CdH2SeBr2 (Cmc2_1)
functional: r2SCAN+rVV10
main component Vzz of the EFG tensor at Cd: 4.06 ×10²¹ V/m²
asymmetry parameter of the electric field gradient at Cd: 0.49
main component Vzz of the EFG tensor at H: 1.50 ×10²¹ V/m²
asymmetry parameter of the electric field gradient at H: 0.07
modulus of the hydrogen nuclear quadrupole coupling e²Qq/h: 0.104 MHz
highest-frequency H NQR line: 0.080 MHz

Cs2Na2TiTe4 (C222)
functional: DFT-HSE06
computed bandgap energy: 2.07 eV